{"formula": "amorphous SiO2 with a surface concentration of 1.4 free –OH sites/nm²", "case": "etch step (*O)2SiF2 + HCl(g) → (*O)SiClF2 + *OH (HCl breaking the Si-O back bond; once the site has reacted with 1 HF), Si site, starting coordination 2 F (1.58, 1.58 Å) + 2 O (1.59, 1.60 Å), rupture of the 1.60 Å bond, lateral cell area 1.45 nm²", "xc": "r2SCAN+rVV10", "remark": "this method missed its lab check on barriers; one patch of a glass that a learned potential made; one site of one small amorphous model; the surface is metastable, as it has a lower form", "forward barrier from the adsorbed state [eV]": 1.15, "TS energy relative to isolated reactants [eV]": 0.82, "reverse activation barrier [eV]": 0.63, "overall activation energy (maximum energy increase from any state to any subsequent state) [eV]": 1.15}
{"formula": "otherwise hydrogen-terminated Si(001) 2x1 surface", "case": "reaction PH3(g) → PH2* + H* (dissociative adsorption) at the two atoms of one dimer (bare Si and bare Si), cell cross-section 2.36 nm² parallel to the surface", "xc": "HSE06-D3(BJ)//r2SCAN+rVV10", "remark": "r2SCAN+rVV10 missed its lab check on barriers", "Ea (relative to the adsorbed state) [eV]": 0.64, "ETS relative to separated reactants [eV]": -0.59, "barrier for the reverse reaction [eV]": 1.97}
{"formula": "β-Si3N4(10-10) with 4.5 NH2 and 4.5 NH per nm²", "case": "reaction NH2* + aniline → NHPh* + NH3 (surface group's replacement), 1.32 nm² cell", "xc": "rev-vdW-DF2//r2SCAN+rVV10", "remark": "not checked against measurements", "forward barrier from the adsorbed state [eV]": 1.60, "TS energy relative to isolated reactants [eV]": 0.78, "E(TS) − E(adsorbed products) [eV]": 1.18, "largest energy rise from any state to any later state along the reaction coordinate, including product desorption [eV]": 1.60}
{"formula": "(001)-(2×1) surface of Ge, clean away from the reaction site", "case": "reaction GeH2* → Ge* + H2(g) (elimination from an adsorbed fragment; the group's H leaves with one of its own H atoms) bridging neighbouring atoms of two dimers in one row (Ge and Ge), cell cross-section 2.56 nm² parallel to the surface", "xc": "r2SCAN+rVV10", "remark": "not checked against measurements; a higher saddle may lie on the way; other bonds change too; the surface rearranged as it relaxed", "activation energy Ea [eV]": 1.39, "reverse activation barrier measured from the adsorbed final state [eV]": 0.23}
{"formula": "Si(001)-(2×1)-H surface with SB steps (unrebonded)", "case": "reaction H* + H* → H2(g) (recombinative desorption) at two neighbouring atoms of a step's edge (Si-H and Ge-H), cell cross-section 4.73 nm² parallel to the surface", "xc": "HSE06-D3(BJ)//r2SCAN+rVV10", "remark": "r2SCAN+rVV10 missed its lab check on barriers; a spin crossing wasn't calculated; a state with two lone dangling bonds may have a lower, spin-polarized form", "activation energy Ea [eV]": 2.19, "reverse activation barrier measured from the adsorbed final state [eV]": 0.03}
{"formula": "Co(0001) with 1 ML of H in fcc hollow sites", "case": "reaction HfCl4 → HfCl3* + Cl*, cell footprint 0.84 nm²", "xc": "RPBE//r2SCAN+rVV10", "remark": "r2SCAN+rVV10 missed its lab check on barriers; a higher saddle may lie on the way", "activation energy Ea referenced to the adsorbed state [eV]": 1.78, "ETS relative to the separated reactants [eV]": 2.05}
{"formula": "Mo native oxide, modeled as a-MoO3 with 4.1 OH/nm²", "case": "reaction Ru(dmpd)2 → Ru(dmpd)* + dmpd* (Ru(dmpd)2 = bis(2,4-dimethylpentadienyl)ruthenium), cell footprint 1.46 nm²", "xc": "r2SCAN+rVV10", "remark": "this method missed its lab check on barriers; a structure isn't fully relaxed; from a constrained structure, not a true saddle; includes a surface proton's move; its electronic state is in doubt; one patch of a glass that a learned potential made", "activation energy Ea referenced to the adsorbed state [eV]": 2.49}
{"formula": "amorphous TiO2 surface bearing 4.1 OH groups per nm²", "case": "reaction MoO2Cl2 → MoO2Cl* + Cl*, cell footprint 1.46 nm²", "xc": "ωB97M-V//r2SCAN+rVV10", "remark": "r2SCAN+rVV10 missed its lab check on barriers; one patch of a glass that a learned potential made", "activation energy Ea referenced to the adsorbed state [eV]": 0.40, "ETS relative to the separated reactants [eV]": -0.92}
{"formula": "W(110), with half a layer of O in threefold hollows (2×1)", "case": "etch step *W + *OH + HCl(g) → *W-Cl + H2O(g) (HCl turning OH into H2O; once the site has reacted with 1 HCl), 1.13 nm² cell", "xc": "r2SCAN+rVV10", "remark": "not checked against measurements; a lower path may exist", "activation energy Ea, referenced to the adsorbed state [eV]": 0.35, "transition state energy with respect to the separated reactants [eV]": -0.14, "reverse reaction barrier with the products still adsorbed [eV]": 0.72}
{"formula": "hydroxylated m-HfO2(-111) with 2.3 terminal and 2.3 bridging OH groups per nm²", "case": "reaction O-H* + SiMe2(NMe2)2 → O-SiMe2(NMe2)* + HNMe2 (first ligand exchange), cell cross-section 1.31 nm² parallel to the surface", "xc": "r2SCAN+rVV10", "remark": "this method missed its lab check on barriers; a higher saddle may lie on the way; a lower path may exist; the barrier may be largely the molecule's release from another site", "Ea (relative to the adsorbed state) [eV]": 1.03, "ETS relative to separated reactants [eV]": -0.37, "overall barrier height, largest energy difference between any state and a later, higher one, counting desorption [eV]": 1.03}